[ωB97X-D3(BJ)] the gas-phase protolysis RuO(OH)F3 + H2O → RuO(OH)2F2 + HF: Ru-O distance (new bond in the first product) = 1.84 Å, Ru-O Mayer bond order (new bond in the first product) = 1.01, Hirshfeld charge on the Ru in the first product = 0.94 e, H-F distance (new bond in the second product) = 0.93 Å, H-F Mayer bond order (new bond in the second product) = 0.97
[ωB97X-V] transition state of the gas-phase ligand exchange Ru(acac)2(CO)2 + SiH2I2 → Ru(acac)I(CO)2 + SiH2IOC(CH3)(CHC(CH3)(O)), singlet path; acac: acetylacetonate: Ru-O distance (breaking bond) = 2.10 Å, Ru-O Mayer bond order (breaking bond) = 0.44, Si-I distance (breaking bond) = 2.88 Å, Si-I Mayer bond order (breaking bond) = 0.59, Ru-I distance (forming bond) = 3.68 Å, Ru-I Mayer bond order (forming bond) = 0.15
[ωB97X-V] gas-phase protolysis Ru(Me-amd)2(CO)2 + CH3OH → Ru(Me-amd)(CH3O)(CO)2 + HMe-amd, HMe-amd: N,N'-dimethylacetamidine, Me-amd: N,N'-dimethylacetamidinate: Ru-O distance (new bond in the first product) = 1.94 Å, Ru-O Mayer bond order (new bond in the first product) = 0.78, Hirshfeld charge on the Ru in the first product = 0.47 e